| Formula | Space group | Case | Theory | Remark | Result |
|---|---|---|---|---|---|
| CuIn2PS2 | I-4m2 | N-on-S substitution | r2SCAN with HSE06 band edges | further charges may be stable | zero-phonon energy for electron capture at a centre of charge 0 0.49 eV; relaxation energy E_rel (electron capture, initial charge 0) 0.16 eV; average phonon energy ⟨ħω⟩ for electron trapping at a defect of charge 0 23 meV; lower bound on the HR factor for electron capture at charge 0 6.9; classical electron capture barrier for charge state 0 0.18 eV; luminescence band maximum for radiative capture of an electron by the defect with charge 0 0.33 eV |
| Ti2Ag | I4/mmm | (101) surface, ending in half a plane of Ag over Ti | DFT-r2SCAN | - | WF 3.85 eV |
| LaOSbZn | P4/nmm | Mg-on-La substitution, in the growth regime where the defect forms most readily | r2SCAN with HSE06 band edges | - | formation energy in the 0 charge state with the Fermi level at the valence band maximum 1.49 eV; formation energy in the -1 charge state with the Fermi level at the valence band maximum 1.50 eV |
| anosovite-type tantalum(V) nitride | - | La-on-Ta substitution, site (0, 0.13, 0.56), multiplicity 8, Wyckoff letter f | r2SCAN with HSE06 band edges | - | ZPL energy for hole capture by the +3 charge state 1.16 eV; reorganization energy for hole capture by the q = +3 defect 0.96 eV; average phonon energy for hole capture in charge state +3 85 meV; classical barrier height Eb for nonradiative h⁺ capture at q = +3 0.01 eV |
| platinum(IV) oxide (PtO2) | R-3m | - | DFT-HSE06 | - | computed Eg (monolayer) 3.46 eV |
| SrNiGe | Pnma | neutral Ge vacancy, Ge-rich | DFT-r2SCAN | - | unrelaxed E_form 2.88 eV; change in net magnetic moment 0.0 Bohr magnetons |
| PbSb2O6-type CaSb2O6 | P-31m | N on O's site | r2SCAN with HSE06 band edges | further charges may be stable | free-to-bound emission linewidth at 300 K (hole capture in charge state -1) 0.67 eV |
| natrochalcite-type Co2H3Mo2NaO10(0 0 1) surface | - | O termination above a half layer of Na and Mo | r2SCAN+U | - | Δz of surface O (positive away from the slab center) -0.01 Å |
| Aurivillius-phase Bi2O9W2 | Pbcn | interstitial O | r2SCAN with HSE06 band edges | further charges may be stable | free-to-bound emission linewidth at 300 K (hole capture in charge state -2) 0.64 eV |
| Cd4S5Zn | R3m | Li-on-Zn substitution | r2SCAN with HSE06 band edges | - | emission bandwidth at 300 K for electron capture by a center of charge 0 0.46 eV |
| La2Zn2O5 | Pnma | Zr on La's site | DFT-HSE06 | - | ε(+/−) − Ev 2.88 eV; Ec − ε(+/−) 0.52 eV |
| Ba3O4Zn(10-11) surface | R-3c | a half layer of O termination above Ba, from the bulk band edges | DFT-HSE06 | - | E_vac − E_CBM 1.17 eV |
| Ag2CdSiTe2Se2 | C2 | Ag vacancy | DFT-HSE06 | - | ε(0/−) − Ev 0.07 eV; Ec − ε(0/−) 1.26 eV |
| alpha-quartz silicon dioxide | P3_221 | As-on-Si substitution next to a H interstitial defect | DFT-HSE06 | - | ε(0/2−) − Ev 6.97 eV; Ec − ε(0/2−) 0.81 eV |
| Ag2BeSe4Sn | I-42m | N-on-Se substitution, in the growth regime where the defect forms most readily | r2SCAN+rVV10 with HSE06 band edges | - | formation energy in the 0 charge state with the Fermi level at the valence band maximum 3.11 eV; formation energy in the -1 charge state with the Fermi level at the valence band maximum 3.16 eV |
| Ge2O6Ti(1 0 0) surface | C2/c | O termination above Ti, from the bulk band edges | DFT-r2SCAN | - | E_vac − E_CBM 4.66 eV |